amorphous Al<sub>2</sub>O<sub>3</sub> surface at a coverage of 7.2 F atoms per nm², Si atom (bonded to H and 3 Cl) of intact adsorbed SiHCl3, surface coverage 0.90 nm⁻²
functional: PBEsol ΔSCF on r²SCAN+rVV10 geometries
remark: not checked against measurements; one small patch, and a learned potential made the glass; the surface is metastable, as it has a lower form; at best metastable, as a reacted form is lower
Si 2p3/2 core-electron binding energy shift (ΔCEBE) from Si attached to H and 3 Cl in gaseous SiHCl<sub>3</sub>: 0.04 eV

pristine monoclinic ZrO<sub>2</sub>(-111), Si atom (bonded to 3 H and N, and to O of the surface) of intact adsorbed SiH3(NiPr2), surface coverage 0.75 nm⁻²
functional: PBEsol ΔSCF on r²SCAN+rVV10 geometries
remark: not checked against measurements
Si 2p3/2 photoelectron binding-energy shift ΔE<sub>b</sub>, taking Si bonded to 3 H and N in gaseous SiH<sub>3</sub>(NiPr<sub>2</sub>) as zero: -0.59 eV

bare Cu(110) surface, Si atom (in ClH2Si; bonded to 2 H and Cl, and to 5 Cu of the surface) of the adsorbed product of the step SiH2Cl2 → SiH2Cl* + Cl*, surface coverage 0.93 nm⁻²
functional: r²SCAN ΔSCF on r²SCAN+rVV10 geometries
remark: not checked against measurements; the product may have lower forms
vacuum-referenced Si 2p3/2 binding-energy shift (work function of the adsorbate-free surface added) vs. gas-phase SiH<sub>2</sub>Cl<sub>2</sub> (Si bonded to 2 H and 2 Cl): -3.69 eV
Si 2p3/2 core-level shift excluding final-state screening (vs. Si coordinated to 2 H and 2 Cl in SiH<sub>2</sub>Cl<sub>2</sub> gas, adsorbate-free substrate work function added): -0.21 eV
final-state (screening) part of the Si 2p3/2 shift (relative to Si bonded to 2 H and 2 Cl in gaseous SiH2Cl2, after adding the adsorbate-free surface's work function): -3.48 eV

hydroxylated monoclinic HfO2(-111), with 2.3 terminal OH and 2.3 bridging OH per nm², Si atom (in I3Si; bonded to 3 I, and to O of the surface) of reacted SiI4 (split into I3Si (on Hf and O) and I (on Hf)), coverage 0.76 per nm²
functional: PBEsol ΔSCF on r²SCAN+rVV10 geometries
remark: not checked against measurements; other products may be lower
shift in Si 2p3/2 core ionisation energy relative to silicon attached to 4 I in SiI<sub>4</sub> gas: -1.07 eV

SiO<sub>2</sub>(101) (α-cristobalite, single SiOH: 4.9 nm⁻²), Si atom (in a molecule with no bond to the surface; bonded to 2 H and 2 N) of intact adsorbed SiH2(NMe2)2, surface coverage 0.61 nm⁻²
functional: r²SCAN ΔSCF on r²SCAN+rVV10 geometries
remark: not checked against measurements
core-level Si 2p3/2 binding-energy shift (relative to Si bonded to 2 H and 2 N in gaseous SiH2(NMe2)2): 0.49 eV
initial-state part of the Si 2p3/2 shift (relative to Si bonded to 2 H and 2 N in gaseous SiH2(NMe2)2): 1.22 eV
final-state (screening) part of the Si 2p3/2 shift (relative to Si bonded to 2 H and 2 N in gaseous SiH2(NMe2)2): -0.73 eV

clean β-Si<sub>3</sub>N<sub>4</sub>(0001) slab, Si atom (in C8H19N2Si; bonded to H and 2 N, and to N of the surface) of reacted SiH2(NHtBu)2 (split into C8H19N2Si (on N and Si), H (on Si) and 2 × H (on N)), surface coverage 0.67 nm⁻²
functional: PBEsol ΔSCF on r²SCAN+rVV10 geometries
remark: not checked against measurements; the surface is metastable, as it has a lower form; other products may be lower
core-level Si 2p3/2 binding-energy shift (relative to Si bonded to 2 H and 2 N in gaseous SiH2(NHtBu)2): 0.83 eV